| compound | space group | theory | B0 [GPa] |
|---|---|---|---|
| ordered NaTa0.5Nb0.5O3 | R3 | MACE-MPA-0 (machine-learned potential) | 111 |